PBEsol gives Ag3Cu3Sn2 [Amm2, No. 38] (+1.6% (001) biaxial strain, out-of-plane dimension fixed) a mean NN distance of 2.729 Å, a d_min(Ag–first shell) of 2.745 Å and a longest center-to-vertex distance in the Ag coordination polyhedron of 3.075 Å. PBE predicts that TiNiSi2 [P4/mmm, No. 123] has a C13 of 107.5 GPa, a C33 of 259.8 GPa, a C44 of 42.25 GPa and a VRH Poisson's ratio of 0.370.